| Compound | Case | Functional | Remark | Oxygen-17 quadrupolar coupling C_Q [MHz] |
|---|---|---|---|---|
| amorphous indium gallium zinc oxide with an atomic ratio of In:Ga:Zn = 2:2:1 | O atom (bonded to 2 In, 1 Ga and 1 Zn; 3.48 Å from the defect) at interstitial H (charge -1; as H on metal; nearest metals Ga at 1.6 Å, In at 1.9 Å, Ga at 2.7 Å, Zn at 3.1 Å and Ga at 3.2 Å) | HSE06 on r2SCAN geometries | such values missed their lab check; a learned potential made the glass; usually not the lowest form at this charge | 4.51 |